First-principles data

r2SCAN gives Dy3 Ga1 Se2 (space group #71) a crystallographic density Dx of 8.12 g/cm^3, an energy relative to the most stable decomposition products of 3 meV per atom and a N(EF) of 0.19 per eV per atom.
r2SCAN gives Sc3 Se2 Te2 (space group #12) (face: (3 1 -1)) a minimum surface energy among terminations of the (31−1) plane of 0.38 J/m2 and a work function of the most stable (31−1) termination of 3.99 eV.
the study of a defect in HSE06 (with r2SCAN's lattice and size correction) gives a F-for-O substitution in olivine magnesium orthogermanate an acceptor transition level of the defect above the valence band maximum (HSE06) of 4.46 eV, a deepest defect transition level measured from the nearer of the VBM and CBM (HSE06) of 1.39 eV and an impurity donor depth below the bottom of the conduction band with the HSE06 hybrid functional of 1.39 eV.
r2SCAN predicts that N1 S1 Y2 (space group #166) has a total magnetic moment per atom of 0.00 μB/atom.
r2SCAN+rVV10 gives the (010) surface of ScSeS (space group C2/m) (remark: about 0.8 eV more on a face of like energy) an ionization potential (semilocal DFT) of 5.19 eV and a χ (semilocal DFT) of 3.98 eV.
r2SCAN predicts that the (201) surface of Hf2Pd2In (space group P4/mbm) has a surface energy σ of 1.60 J/m2.
r2SCAN+rVV10 predicts that Au3 Bi5 Na2 (space group #36) has a crystallographic density Dx of 10.64 g/cm^3, an energy relative to the most stable decomposition products of 57 meV per atom, a cohesion energy of 2.78 eV/atom and a N(EF) of 0.32 per eV per atom.
r2SCAN gives Y2TiN3 (space group I4/mmm) a bulk elastic modulus of 181 GPa.
r2SCAN+D4 gives Ge3 Te4 (space group #166) an exfoliation energy (E_exf) of 18.71 meV Å⁻².
r2SCAN gives Zn2Sn2Sb3As (space group C2) a formation enthalpy of -0.14 eV/atom.
r2SCAN predicts that an isolated Ag solute atom in hexagonal tungsten carbide has an enthalpy of solution of Ag substituting for W of 5.44 eV, a heat of solution of silver on the tungsten sublattice at the solubility limit of 5.44 eV, a misfit volume of substitutional silver on the tungsten sublattice of 2.7 Å^3 and an Eb(Ag_W–vacancy) of 1.38 eV.
the study of doping limits (r2SCAN, against HSE06's band edges) gives B1 O6 Sc3 (space group #36) an n-type pinning energy below the CBM of 0.87 eV.
PBEsol predicts that Ni1 Sb3 Zr5(10-10) surface (space group #193) (no spin) has a work function Φ of 4.14 eV.
r2SCAN gives the (10-14) surface of Hg (space group R-3m) a surface energy σ of 0.32 J/m2.
r2SCAN gives Hf1 Ta1 V4 (space group #216) a bulk elastic modulus of 150 GPa.
a search for surface states (r2SCAN+rVV10) predicts that ordered ZnTe0.75Se0.25 (space group #215) (face: (1 1 0), atoms: as cut) has a calculated total extent of surface states into the band gap of 0.23 eV, a calculated energy by which filled surface states extend into the bandgap of 0.01 eV and a calculated in-gap extent of unoccupied surface states below the bulk CBM of 0.22 eV.
r2SCAN predicts that CsCl-type ScCu has a total magnetic moment per atom of 0.00 μB/atom.
r2SCAN gives the (110) surface of Pd6CuSb (space group Fm-3m) a surface energy σ of 1.50 J/m2.
PBEsol+U+V gives columbite magnesium niobate (element: Nb) an average U value from linear response theory of 4.04 eV, a mean linear-response V (metal–ligand) of 1.07 eV and a d character of the VBM (PBEsol+U+V) of 2 %.
r2SCAN gives F2 Mg3 Nb4 O12 (space group #166) a total magnetic moment per atom of 0.00 μB/atom.
r2SCAN+rVV10 gives the (150) surface of TiMoB (space group Cmcm) a work function Φ of 4.72 eV.
r2SCAN+rVV10 gives Ge3 Sc1 (space group #63) a total magnetic moment per atom of 0.00 μB/atom.
HSE06 predicts that a neutral Se vacancy in Mg3CdSe4 (space group P-43m) (Se-rich) has a formation energy E_f of 3.82 eV.
r2SCAN predicts that Cu1 Ga2 Te4 (space group #82) has a volume per atom of 29.3 Å³/atom.